DFT results

Within RPBE//rev-vdW-DF2, the reaction Ru(PhEt)(chd)* → Ru(cyclo[C(CH2CH2)CHCHCHCHCH])(chd)* + H* on Ru(10-15) (PhEt: ethylbenzene, chd: 1,3-cyclohexadiene) (remark: this method puts whole depositions too far uphill; a bond is so stretched that an adsorbate may be little more than its pieces) is found to have a reaction energy at infinite separation of the adsorbed species of 0.42 eV.